Computed values

## L12 MnPd3 (#221)
PBEsol results
D(E) averaged from about 0.2 eV below to about 0.2 eV above EF: 1.092 states/eV per atom
mean magnitude of the group velocity on the Fermi surface: 3.006 10⁵ m/s
spin polarization near the Fermi level: 4.80 %
maximum spin magnetic moment on a single atom: 3.743 Bohr magnetons
experimental value: MnPd3 (phase not stated): ordered moment = 4 μB (for Mn, neutron diffraction)

## AgCuNiSn (#216)
WC results
D(E) averaged from about 0.2 eV below to about 0.2 eV above EF: 0.400 states/eV per atom
mean magnitude of the group velocity on the Fermi surface: 8.248 10⁵ m/s

## SnSb2Se2Te2 (#166), (0001) plane strained biaxially by -0.8%
LDA results
D(E) averaged from about 0.2 eV below to about 0.2 eV above EF: 0.245 states/eV per atom
ΔE vs. the undeformed cell: 0.666 meV/atom
average in-plane stress (tensile positive): -0.479 GPa

## Ga2Al2NSb3 (Pm)
PBEsol results
D(E) averaged from about 0.2 eV below to about 0.2 eV above EF: 0.219 states/eV per atom

## AgCuAl3 (P2/m)
LDA results
D(E) averaged from about 0.2 eV below to about 0.2 eV above EF: 0.273 states/eV per atom

## AlB2-type NbB2
PBEsol results
D(E) averaged from about 0.2 eV below to about 0.2 eV above EF: 0.340 states/eV per atom
mean magnitude of the group velocity on the Fermi surface: 8.233 10⁵ m/s

## LaBi (Fm-3m), on the lattice of LaSb
PBE results
D(E) averaged from about 0.2 eV below to about 0.2 eV above EF: 0.162 states/eV per atom
mean magnitude of the group velocity on the Fermi surface: 5.638 10⁵ m/s
GH: 28.46 GPa
Young's modulus (Voigt–Reuss–Hill average): 73.25 GPa
elastic constant C11: 143.7 GPa
elastic constant C12: 14.14 GPa

## hcp Mg, (11-20) plane strained biaxially by -1.2%
PBEsol results
D(E) averaged from about 0.2 eV below to about 0.2 eV above EF: 0.376 states/eV per atom
mean magnitude of the group velocity on the Fermi surface: 10.08 10⁵ m/s
ΔE vs. the undeformed cell: 1.434 meV/atom
average in-plane stress (tensile positive): -0.903 GPa

## L12 FePd3
optB88-vdW results
D(E) averaged from about 0.2 eV below to about 0.2 eV above EF: 0.877 states/eV per atom
mean magnitude of the group velocity on the Fermi surface: 2.770 10⁵ m/s
spin polarization near the Fermi level: -52.95 %
maximum spin magnetic moment on a single atom: 3.349 Bohr magnetons
experimental value: ordered moment = 3.1 μB (Cu3Au type, for Fe, atomically ordered, neutron diffraction)

## DySnPBr (#160)
rVV10 results
remark: doubtful
D(E) averaged from about 0.2 eV below to about 0.2 eV above EF: 1.061 states/eV per atom
spin polarization near the Fermi level: -58.52 %

## Pt4SiGe (P-6m2), on the lattice of Ni4SiGe
PBEsol results
D(E) averaged from about 0.2 eV below to about 0.2 eV above EF: 0.366 states/eV per atom

## GaAs (#194)
PBE results
D(E) averaged from about 0.2 eV below to about 0.2 eV above EF: 0.455 states/eV per atom
mean magnitude of the group velocity on the Fermi surface: 8.022 10⁵ m/s
relative energy vs. the sphalerite-type polymorph: 338.1 meV/atom

## Ni4GeSi3 (#6), (001) plane strained biaxially by +2.4%
PBEsol results
D(E) averaged from about 0.2 eV below to about 0.2 eV above EF: 0.248 states/eV per atom
ΔE vs. the undeformed cell: 11.13 meV/atom
average in-plane stress (tensile positive): 6.119 GPa

## TaWTe4, two-dimensional (2D) nanosheet
LDA results
D(E) averaged from about 0.2 eV below to about 0.2 eV above EF: 0.679 states/eV per atom

## SnMoSe4 (P3m1), on the lattice of SnMoS4
rev-vdW-DF2 results
D(E) averaged from about 0.2 eV below to about 0.2 eV above EF: 0.224 states/eV per atom

## CdCo2SiO6 (P-3m1)
PBEsol results
D(E) averaged from about 0.2 eV below to about 0.2 eV above EF: 0.520 states/eV per atom

## TiCoSi4 (#38)
r2SCAN results
D(E) averaged from about 0.2 eV below to about 0.2 eV above EF: 0.515 states/eV per atom

## ScNiZn2 (#225), fixed TiNiZn2 cell
PW91 results
D(E) averaged from about 0.2 eV below to about 0.2 eV above EF: 0.443 states/eV per atom
mean magnitude of the group velocity on the Fermi surface: 5.177 10⁵ m/s
maximum spin magnetic moment on a single atom: 0.000 Bohr magnetons

## Pb2HfNbO6 (#123)
PBE results
D(E) averaged from about 0.2 eV below to about 0.2 eV above EF: 0.458 states/eV per atom

## ZrTi2NiSi4 (#6)
LAK results
remark: doubtful: the average over energy may be far from the value at the Fermi level itself, and can even change the other way
D(E) averaged from about 0.2 eV below to about 0.2 eV above EF: 0.493 states/eV per atom

## BaZrTe3 (#194)
TPSS results
D(E) averaged from about 0.2 eV below to about 0.2 eV above EF: 0.386 states/eV per atom

## Sb (#194)
MS2 results
remark: doubtful
D(E) averaged from about 0.2 eV below to about 0.2 eV above EF: 0.440 states/eV per atom

## La2TiFeO6 (#123)
r2SCAN results
D(E) averaged from about 0.2 eV below to about 0.2 eV above EF: 0.228 states/eV per atom
spin polarization near the Fermi level: -99.60 %
maximum spin magnetic moment on a single atom: 3.832 Bohr magnetons

## La6CdInC2 (#123), (110)-plane biaxial strain: +2.4%, cell clamped out of plane
PBE results
D(E) averaged from about 0.2 eV below to about 0.2 eV above EF: 0.956 states/eV per atom